First-principles data

Q: What does r2SCAN+SOC give for Ti2PdAg [Fm-3m]?
A: The theoretical VBM–CBM gap is 0.00 eV.

Q: What does r²SCAN give for monoclinic AlIn$_4$N$_3$As$_2$ [Cm, No. 8] (-2% uniaxial strain along [010])?
A: The lattice parameter a is 12.43 angstrom, the unit-cell edge length b is 3.643 angstrom, the lattice parameter c is 9.437 angstrom, the density ρ is 6.123 g/cm3, the mean distance to the closest neighbouring atom is 2.168 angstrom and the shortest Al nearest-neighbour distance is 1.877 angstrom.

Task: estimate the r²SCAN result for monoclinic Zn$_2$MgCa$_3$N$_2$As$_2$ [Pm, No. 6].
Answer: threshold energy for strong absorption (10 per micrometer) 2.438 eV, reflectance (589 nm) 30.63 %, n(589 nm) 3.473, extinction coefficient at 589 nm 0.136, n(193 nm) 1.632 and extinction coefficient at 193 nm 1.757

Q: What does PBEsol give for Nb [Fd-3m]?
A: The density of states within about 0.2 eV of the Fermi energy is 0.990 states/eV per atom, the G$_H$ is 49.11 GPa, the modulus of elasticity (Hill average) is 135.2 GPa, the total energy with respect to the body-centered cubic phase is 179.2 meV per atom, the Poisson's ratio (Hill) is 0.376 and the polycrystalline longitudinal elastic wave velocity v$_l$ is 5.405 km/s.
When Nb (Im-3m) is measured, the shear modulus is 37 GPa, the Young's modulus is 103 GPa (wire), the Poisson's ratio is 0.38 and the longitudinal speed of sound is 5068 m/s, or 5.068 km/s (293 K).